First-principles data

compound, symmetry, system, theory, remark, density of states within about 0.2 eV of the Fermi level [states/eV per atom], mean Fermi velocity [10⁵ m/s], enthalpy relative to the I4/mmm structure [meV/atom]
cubic KrF₂, "Fm3̄m, no. 225", under 4 GPa pressure, r²SCAN+D4, "doubtful: a missing or small moment may come from starting with too little spin, or none", 2.717, 1.102, 856.8